Computed values

* GaP, Au incorporated on the Ga sublattice (AuGa), charge -1, spin 1/2, about Cs symmetry, nucleus: P with 4 Ga at 2.35 to 2.37 Å, 3.84 Å from the atom with the most spin: DD-PBE0 on HSE06 geometries (remark: the isotropic part lacks core polarization) A_iso(³¹P) 18.4 MHz, dipolar ³¹P hyperfine coupling T (A∥ = A_iso + 2T) 7.26 MHz
* InP, C-Cd pair (CP–CdIn), charge -1, spin 1/2, about C3v symmetry, nucleus: P with 4 In at 2.55 to 2.61 Å, 3.93 Å from the atom with the most spin, mean of 3 alike: PBEsol on HSE06 geometries (remark: the isotropic part lacks core polarization; in a test radical the isotropic part was over 25% off the all-electron value) A_iso(³¹P) 37.4 MHz, dipolar ³¹P hyperfine coupling T (A∥ = A_iso + 2T) 17.6 MHz